Calculated properties

AlGa3P4 (Amm2), at 6 GPa; SevenNet-l3i5 (machine-learned potential); V/N 19.5 A^3/atom